With r2SCAN with HSE06 band edges, we obtain for F on O's site in Bi2O3 (P-421c) (site 8e at 0.18 0.21 0.55) an E(0/+) - E_VBM of 2.67 eV and an E_CBM - E(0/+) of 0.00 eV.
Calculations on YAgBi2 (101) (P4/nmm, #129) (terminated by Bi over AgBi) with r2SCAN+rVV10 yield an azimuthally averaged tensile surface stress of 1.5 N/m.
With DD-RSH-CAM, we obtain for Ge on B's site in Sn5(BF4)F9 (P21/c) an E(−/+) - E_VBM of 3.24 eV and an E_CBM - E(−/+) of 3.24 eV.
Calculations on a self-trapped hole (STH) in Bi2S6O21 (P-1, #2) with r2SCAN yield a self-trapping energy of 1.37 eV, a level position above the VBM of 3.05 eV and an energy cost of the lattice distortion of 1.68 eV.
With r2SCAN with HSE06 band edges, we obtain for a Li atom occupying a Zn lattice site (LiZn) in wurtzite-derived ZnSiN2 (remark: further charges may be stable) an unpaired-spin count for q = 0 of 1 and an unpaired-spin count for q = -1 of 0.00.
Calculations on a self-trapped hole in Ba4SeS3 (Cmmm) with r2SCAN+rVV10 yield a self-trapping energy of 0.10 eV.
Calculations on P on In's site next to a vacancy of In in zinc-blende InP (F-43m) with HSE06 (remark: P_In–v_In can rearrange into a lower defect) yield a total magnetization for charge state q = 0 of 1 μB and a total magnetization for charge state q = -1 of 0 μB.
With r2SCAN with HSE06 band edges, we obtain for a Sr atom occupying an Ag lattice site (SrAg) in AgZn3InS5 (P1, #1) (1a site, fractional coordinates 0.5, 0.52, 0.6, growth limit where the defect forms most readily) (remark: further charges may be stable) a midgap formation energy of 1.09 eV.
With r2SCAN, we obtain for CePd2As2 (001) (I4/mmm, #139) (terminated by half a layer of Ce over As) an outward displacement of the outermost Ce atoms relative to the slab centre of -0.45 Å.
Calculations on Li on Zn's site in CdZn4Se4S (Imm2) (site 4d at 0 0.4 0.02, in the growth that favours it most) with r2SCAN with HSE06 band edges yield a midgap formation energy of 0.09 eV.
With r2SCAN with HSE06 band edges, we obtain for an O vacancy defect (VO) in Hf2ON2 (P1, #1) (1a position with (x, y, z) = (0.52, 0.99, 0.7)) (remark: further charges may be stable) a zero-phonon energy for hole capture at a centre of charge +1 of 1.73 eV, a relaxation energy E_rel (hole capture, initial charge +1) of 0.75 eV, a mean phonon energy ħω for hole capture at q = +1 of 46 meV, a lower bound on the Huang–Rhys factor S for hole capture in charge state +1 of 16.3, a classical energy barrier for hole capture by multiphonon emission at charge +1 of 0.32 eV and an E_em (radiative h⁺ capture, initial charge +1) of 0.97 eV.
Calculations on the vacancy-Mg pair (VGa–MgGa) in wurtzite GaN (P6_3mc, #186) with HSE06 (remark: Mg_Ga–v_Ga(+2) can rearrange into a lower defect; the host may rearrange around Mg_Ga–v_Ga(+2); the host may rearrange around Mg_Ga–v_Ga(+1); Mg_Ga–v_Ga can rearrange into a lower defect) yield an E(+/2+) - E_VBM of 0.46 eV and an E_CBM - E(+/2+) of 2.73 eV.
Calculations on PdSe2Cl2 (C2/m) with r2SCAN+rVV10 yield a formation energy of -0.49 eV atom⁻¹.
With r2SCAN with HSE06 band edges, we obtain for dysprosium-site nickel in DyPS₄ (I4₁/acd) (8a position (0, 0.25, 0.38), optimal growth conditions for forming this defect) an E_f(q = -3, E_F = E_VBM) of 8.17 eV.
Calculations on L12 TaRh3 (111) (Pm-3m, #221) (terminated by TaRh3 over TaRh3) with r2SCAN yield a γ_surf of 2.61 J/m².
With r2SCAN, we obtain for YAg3P2S8 (110) (C2/c, #15) (terminated by AgS over Ag and S) a γ_surf of 0.32 J/m².